First-principles data

Bi₂AlGaO₆ (R3) was studied in r²SCAN+rVV10, where its calculated VBM–CBM gap equals 3.4 eV.
InNbCSn (P3m1) (at 0.5 GPa) was studied in vdW-DF-cx, where its calculated VBM–CBM gap equals 0.0 eV.
As measured, TiO2 (P42/mnm) has a band gap of 3.0 eV (rutile). Within DFT-PBEsol, rutile TiO₂ is found to have a calculated VBM–CBM gap of 1.8 eV.
Within rev-vdW-DF2, TaWTe4 (P-6m2) (-3% biaxial strain in the (0001) plane, other dimensions held) is found to have a calculated VBM–CBM gap of 0.0 eV.
Within hybrid DFT (HSE06), a freestanding sheet of HfSSe is found to have a calculated VBM–CBM gap of 1.4 eV.
Within DFT (r2SCAN), Hf₂Ti₃B₂C₃ (Cm) (+1% (010) biaxial strain) is found to have a calculated VBM–CBM gap of 0.0 eV.
Within GW (G₀W₀@PBEsol), GeSiO4 (Cmmm) (+0.5% biaxial strain in the (100) plane) is found to have a calculated VBM–CBM gap of 4.9 eV.
InGaSTe (Pm) (+1.6% (001) biaxial strain) was studied in GW (G₀W₀@PBE), where its calculated VBM–CBM gap equals 1.4 eV.